Computed values

PdPt2Fe3 (P4/mmm), (101) slab, film 10.4 angstroms in thickness by EAM (force field) => γ_surf 2.5 J m-2